Simulation summary

When Hf3TiN2 in Amm2 (-1.2% uniaxial strain along [001]) is calculated with PBE, the theoretical bandgap energy is 0.00 eV.
We ran RPBE+SOC on GeSb in Fm-3m (+3% biaxial strain in the (001) plane, other dimensions held) and found that its mean magnitude of the group velocity on the Fermi surface is 13.05 10⁵ m/s.